Co₂Ni₅Pd (P4/mmm) | r2SCAN | largest atom-resolved magnetic moment 2.08 Bohr magnetons | magnetization 1.04 T | magnitude of the spin polarisation of the Fermi-level density of states 66 % | energy of the lowest non-ferromagnetic order relative to the ferromagnetic state 60 meV per magnetic atom
CoScI (F4̄3m) | r2SCAN | largest atom-resolved magnetic moment 0.62 Bohr magnetons | magnetization 0.12 T | magnitude of the spin polarisation of the Fermi-level density of states 22 % | energy of the lowest non-ferromagnetic order relative to the ferromagnetic state 14 meV per magnetic atom
Sr₂Mn₂OSe₂F₂ (I4/mmm) | r2SCAN | largest atom-resolved magnetic moment 3.94 Bohr magnetons | magnetization 0.00 T | energy of the lowest non-ferromagnetic order relative to the ferromagnetic state -159 meV per magnetic atom
Y₅Ge₂O₁₂ (C2/m) | r2SCAN | largest atom-resolved magnetic moment 0.13 Bohr magnetons | magnetization 0.05 T | magnitude of the spin polarisation of the Fermi-level density of states 99 % | energy of the lowest non-ferromagnetic order relative to the ferromagnetic state 6 meV per magnetic atom
Co₃ZnSi₂ (P4/mmm) | r2SCAN | largest atom-resolved magnetic moment 0.75 Bohr magnetons | magnetization 0.32 T | magnitude of the spin polarisation of the Fermi-level density of states 36 % | energy of the lowest non-ferromagnetic order relative to the ferromagnetic state 20 meV per magnetic atom
MgVO₂ (R3̄m) | r2SCAN+U | largest atom-resolved magnetic moment 2.18 Bohr magnetons | magnetization 0.00 T | energy of the lowest non-ferromagnetic order relative to the ferromagnetic state -257 meV per magnetic atom
MnFeNi₆ (P4/mmm) | r2SCAN | largest atom-resolved magnetic moment 3.55 Bohr magnetons | energy of the lowest non-ferromagnetic order relative to the ferromagnetic state 89 meV per magnetic atom
Co₃Ti₁₅N₁₁ (P4/mmm) | r2SCAN (remark: the magnetic order is undecided) | largest atom-resolved magnetic moment 1.44 Bohr magnetons | magnetization 0.12 T | magnitude of the spin polarisation of the Fermi-level density of states 24 % | energy of the lowest non-ferromagnetic order relative to the ferromagnetic state 0.0 meV per magnetic atom
Ni5Te4 (Pmm2) | r2SCAN | largest atom-resolved magnetic moment 0.51 Bohr magnetons | magnetization 0.00 T | magnitude of the spin polarisation of the Fermi-level density of states 0.00 % | energy of the lowest non-ferromagnetic order relative to the ferromagnetic state -6 meV per magnetic atom
CaCo2Ni2 (I4/mmm) | r2SCAN | largest atom-resolved magnetic moment 1.94 Bohr magnetons | magnetization 0.77 T | magnitude of the spin polarisation of the Fermi-level density of states 62 % | energy of the lowest non-ferromagnetic order relative to the ferromagnetic state 32 meV per magnetic atom
TiNbO₄ (P2₁2₁2) | r2SCAN | largest atom-resolved magnetic moment 0.32 Bohr magnetons | magnetization 0.18 T | magnitude of the spin polarisation of the Fermi-level density of states 100 % | energy of the lowest non-ferromagnetic order relative to the ferromagnetic state 22 meV per magnetic atom
KU2S6 (R32) | r2SCAN (remark: the magnetic order is undecided) | largest atom-resolved magnetic moment 1.19 Bohr magnetons | magnetization 0.04 T | energy of the lowest non-ferromagnetic order relative to the ferromagnetic state 1 meV per magnetic atom
Ho6IrO12 (R-3) | r2SCAN (remark: 4f moments left out; the magnetic order is undecided) | largest atom-resolved magnetic moment 1.23 Bohr magnetons | magnetization 0.14 T | energy of the lowest non-ferromagnetic order relative to the ferromagnetic state -3 meV per magnetic atom
LiUCo2B8 (Pmc21) | r2SCAN | largest atom-resolved magnetic moment 1.34 Bohr magnetons | magnetization 0.29 T | magnitude of the spin polarisation of the Fermi-level density of states 9 % | energy of the lowest non-ferromagnetic order relative to the ferromagnetic state 13 meV per magnetic atom
SrLaGd2Cu2TaO10 (P-1) | r2SCAN+U | largest atom-resolved magnetic moment 6.84 Bohr magnetons | magnetization 0.00 T
Ti2MoB (Cmcm) | r2SCAN (remark: the magnetic order is undecided) | largest atom-resolved magnetic moment 0.25 Bohr magnetons | magnetization 0.00 T | magnitude of the spin polarisation of the Fermi-level density of states 0.00 % | energy of the lowest non-ferromagnetic order relative to the ferromagnetic state -1 meV per magnetic atom